Calculated properties

Within rVV10, Ta2HfSnSe8 in C2/m is found to have a bulk modulus B of 35 GPa.